First-principles data

## zincblende AlP, substitutional Sb on the Al site, zero net charge
GGA-PBEsol results
remark: from a small supercell, whose images affect the defect strongly; the force constants are rough
harmonic antimony–phosphorus stretch constant for the 4 closest phosphorus atoms: 4.8 eV/Å²